First-principles data

zinc-blende GaAs (space group F-43m), Au on Ga's site, charge +1, spin 3/2, about C3v symmetry, nucleus: As with 4 Ga at 2.45 to 2.46 Å, 6.21 Å from the atom with the most spin, mean of 3 alike by DD-PBE0 on HSE06 geometries (remark: the ground state is unsure; rough, as it's sensitive to the k-mesh) → quadrupole coupling eQVzz/h of ⁷⁵As 17.2 MHz